| Formula | Space group | Case | Theory | Remark | Mean atomic volume [Å³ per atom] |
|---|---|---|---|---|---|
| CaTiCu2Ge | I-4m2 | - | HISS | - | 18 |
| WF3 | C2/m | - | rVV10 | - | 12 |
| FeMn4 | I4/m | - | HISS | not the ground state; doubtful | 10 |
| Pt8NiPd | P4/m | - | DFT (PBEsol) | - | 15 |
| RbZn4P2As | P4/mmm | - | HSE06 hybrid DFT | - | 22 |
| Sc2YAl2N5 | R3m | +3% (0001) biaxial strain | HSE06 hybrid DFT | - | 11 |
| Ca2PF | Pmmn | +1% (001) biaxial strain | MS1 | - | 22 |
| CaCu2SiS2Se2 | Fmm2 | - | PET-OMAD-S (machine-learned potential) | - | 20 |
| Ba2CaPbSe4 | P2/m | - | r2SCAN+rVV10 | - | 32 |
| HfZrSbP | R3m | - | PET-OMat-S (machine-learned potential) | - | 21 |
| SrCa2As2P | Amm2 | - | HISS+SOC | - | 27 |
| Ba3BeN2S | P4/mmm | - | HISS+SOC | - | 24 |
| MgYAu4 | F-43m | - | r2SCAN+rVV10 | - | 20 |
| TaFeAuAl | F-43m | - | DFT (PBEsol) | not the ground state | 15 |
| Cu4Hg2SiGeS8 | Pm | - | HSE06 hybrid DFT | - | 20 |
| InGa3NP2As | Pmm2 | -3% (001) biaxial strain | MACE-MPA-0 (machine-learned potential) | - | 20 |
| IrAuCu2 | R3m | - | r2SCAN meta-GGA | - | 14 |
| Ca2ZnHgAs2 | Cm | - | PET-MAD-S 1.6+D3(BJ) (machine-learned potential) | - | 24 |
| YCuOSe | P4/nmm | at a pressure of 7.5 GPa | HSE06 hybrid DFT | - | 15 |
| Y3Fe2In | P4/mmm | - | DFT (PBEsol) | - | 21 |
| Fe9Ge | C2/m | - | r2SCAN meta-GGA | - | 12 |
| zinc-blende BeS | F-43m | +1% (110) biaxial strain | PET-OMat-S (machine-learned potential) | - | 15 |
| MgCdTe2 | Pm | - | r2SCAN+D3(BJ) | - | 34 |
| MgCu2SiS3Se | Cm | - | HISS+SOC | - | 20 |